NaCoF6 (R-3) was studied in r²SCAN+rVV10, where its ΔEf equals -2.0 eV/atom.
Ta2VFe2Co (C2/m) was studied in GGA-PBEsol, where its ΔEf equals -0.3 eV/atom.